Sn3AgPt4La2 in P-4m2 was studied in r2SCAN, where its number of electrons in occupied 4d states per Ag atom equals 9.8, its E_F-referenced center of mass of the occupied Ag 4d partial DOS equals -4.77 eV, its number of electrons in occupied 5s states per Sn atom equals 1.4, its E_F-referenced center of mass of the occupied Sn 5s partial DOS equals -7.96 eV, its number of electrons in occupied 5p states per Sn atom equals 2.8 and its E_F-referenced center of mass of the occupied Sn 5p partial DOS equals -3.32 eV.

Within r2SCAN, Ni2TiMg in P4/mmm is found to have a dip position in the reflection spectrum of 670 nm and a reflectance at the dip of 42 %.

Within r2SCAN+rVV10, LiAg2Br3 in Cc is found to have a Li–Br nearest-neighbor distance of 2.49 Å and an Ag–Br nearest-neighbor distance of 2.66 Å.

Within r2SCAN, AgRuF5 in C2/c is found to have a ΔH_f of -1.8 eV per atom.

Within r2SCAN, LiSiS2 in P2/m is found to have an energy spacing of the two uppermost valence bands of 0.04 eV.

Within r2SCAN+U, K2Fe(SO4)2·2H2O in P-1 is found to have a mean Fe spin moment together with the spin it induces in its surroundings of 4 Bohr magnetons.

Rh3ScGe2 in P63/mmc was studied in r2SCAN, where its interband imaginary permittivity ε″ at 3 eV equals 17 and its interband imaginary permittivity ε″ at 5 eV equals 7.9.

Within r2SCAN+rVV10, PtAsTe4 in C2/m is found to have a ΔH_f of -0.2 eV per atom.

Within r2SCAN+rVV10, AgIn3Bi2 in Cmcm is found to have an average QTAIM atomic volume of Ag of 22.6 Å^3, an average QTAIM atomic volume of In of 25.8 Å^3 and an average QTAIM atomic volume of Bi of 31.3 Å^3.

Within r2SCAN, ScFeIn5 in P4/mmm is found to have a ΔH_f of -0.2 eV per atom.

Within r2SCAN+rVV10, Y2InAs in R-3m is found to have an absorption cross section per unit volume of a small sphere in water from 400 to 700 nm of 17 μm²/μm³ and an absorption cross section per unit volume of a small sphere in water from 700 to 1350 nm of 9.0 μm²/μm³.

Within r2SCAN, caesium magnesium fluoride in Pm-3m is found to have a K/G of 1.70, a speed of longitudinal sound waves of 5.19 km/s, a S-wave velocity V_S of 2.98 km/s, an average sound velocity of 3.31 km/s, a Debye temperature of 402 K and a minimal lattice thermal conductivity (k_min) of 1.0 W m⁻¹ K⁻¹.

Within r2SCAN+rVV10, C4H6N2O6 in P-1 is found to have a ΔH_f of -0.8 eV per atom.

Within r2SCAN+rVV10, NH4VO2(SO4)·3H2O in P21 is found to have a number of electrons in occupied 2p states per N atom of 4.2, a DOS-weighted average of E − E_VBM over occupied N 2p states of -6.27 eV, a number of electrons in occupied 1s states per H atom of 0.4, a DOS-weighted average of E − E_VBM over occupied H 1s states of -6.51 eV, a number of electrons in occupied 3d states per V atom of 2.9 and a DOS-weighted average of E − E_VBM over occupied V 3d states of -2.64 eV.

La2NiPtP2 in P-6m2 was studied in r2SCAN, where its interband ε_2 averaged over 800–2500 nm equals 19.

YPt2Ge3 in C2/m was studied in r2SCAN, where its atomic volume equals 18 A^3/atom.